Simulation summary

formula	case	method	remark	IR intensity per cell from the dynamic dipole normal to the surface [km/mol]
α-cristobalite SiO2(101) surface with 4.9 single silanol groups per nm²	band of the Si-O stretch of OH bonded to Hf and Si (mixed with the torsion of OH bonded to Si; 2 modes per cell) at the reacting site before the step Hf-O-H* + AlMe3 → Hf-O-AlMe2* + CH4 (earlier: HfCl4 binds at O-H and loses Cl as HCl, then H2O replaces the grafted group's Cl with OH, releasing HCl (three times)), A_cell = 1.6 nm²	rev-vdW-DF2	not checked against measurements	26